Simulation summary

r2SCAN+rVV10 predicts that Rb3Ce2ScS6 (C2/m) has a formation energy of -2.07 eV/atom. r2SCAN predicts that Nb2Cu2GeSi (P4mm) has a formation energy of -0.43 eV/atom. r2SCAN gives Ti2AgGa (P4/mmm) a formation energy of -0.24 eV/atom. r2SCAN gives Y2Au2Zn (P4/mbm) a formation energy of -0.74 eV/atom. r2SCAN predicts that Rh6AuGa5 (Cmmm) has a formation energy of -0.59 eV/atom. r2SCAN predicts that PbAl2(SeO3)4 (P1) has a formation energy of -1.56 eV/atom. r2SCAN gives PrNi2Si2 (I4/mmm) a formation energy of -0.80 eV/atom. r2SCAN+U+rVV10 gives RbLiFeBr4 (I-4) a formation energy of -1.35 eV/atom. r2SCAN predicts that DyIr2Si2 (P4/nmm) has a formation energy of -1.16 eV/atom. r2SCAN+rVV10 gives C5H5N3O4 (P2_1/c) a formation energy of -0.36 eV/atom. r2SCAN gives ThIr2Ge2 (P4/nmm) a formation energy of -0.89 eV/atom. r2SCAN predicts that SrCu5Au7 (Imm2) has a formation energy of -0.22 eV/atom. r2SCAN+rVV10 predicts that C14H23NO2 (P-1) has a formation energy of -0.23 eV/atom. r2SCAN predicts that KSeO2Cl (P2_1/m) has a formation energy of -1.29 eV/atom. r2SCAN+rVV10 predicts that KLiTiTe3 (P2_1/m) has a formation energy of -1.02 eV/atom. r2SCAN+U predicts that Cs2TlNpCl6 (Pmmn) has a formation energy of -2.12 eV/atom.